Computed values

According to r²SCAN, Cu1 O1 [P42/mmc, no. 131] (+1.6% biaxial strain parallel to (001)) has a (001) out-of-plane strain of -1.120 %.
According to GGA-PBEsol, rutile TiO2 (+0.75% biaxial strain parallel to (001)) has a (001) out-of-plane strain of -0.475 %.
According to DFT-LDA, θ-CuGa2 (+1.5% biaxial strain parallel to (001)) has a (001) out-of-plane strain of -1.110 %.
According to GGA-PBEsol, In6 La1 Sc1 [P4/mmm, no. 123] (+3.6% biaxial strain parallel to (001)) has a (001) out-of-plane strain of -2.761 %.